Within PBEsol ΔSCF on r²SCAN+rVV10 geometries, a surface Al atom (bonded to 4 N; level with the adsorbate-free surface's top heavy atom) beside reacted F2 (split into 2 × F (on Al)) on clean (10-10)-oriented AlN surface (adsorbed at a surface density of 1.08 × 10¹⁴ per cm²) (remark: its lab check passed, but had no case like this; its calibration, in a metal, may not carry over; other products may be lower) is found to have a core-level Al 2p3/2 binding energy (from the vacuum level of the adsorbate-free surface, calibrated to one measured line) of 77.79 eV.
Within HSE06 ΔSCF on r²SCAN+rVV10 geometries, a surface Al atom (bonded to 3 O, and to O of the adsorbate; 0.6 Å below the adsorbate-free surface's top heavy atom) beside reacted EtOH (split into C2H5O (on Al) and H (on O)) on bare a-Al2O3 (adsorbed at a surface density of 0.90 × 10¹⁴ per cm²) (remark: one small patch, and a learned potential made the glass; its calibration, in a metal, may not carry over; other products may be lower) is found to have a core-level Al 2p3/2 binding energy (from the vacuum level of the adsorbate-free surface, calibrated to one measured line) of 79.93 eV.
A surface Al atom (bonded to 9 Al, and to C of the adsorbate; 0.1 Å above the adsorbate-free surface's top heavy atom) beside reacted Mo(CO)6 (split into C6MoO5 (on Al) and O (on Al)) on bare Al(111) (coverage 0.91 per nm²) was studied in PBEsol ΔSCF on r²SCAN+rVV10 geometries (remark: its lab check passed, but had no case like this; other products may be lower), where its core-level Al 2p3/2 binding energy (from the Fermi level, calibrated to one measured line) equals 72.47 eV and its core-level Al 2p3/2 binding-energy shift (relative to the substrate's own line) equals -0.18 eV.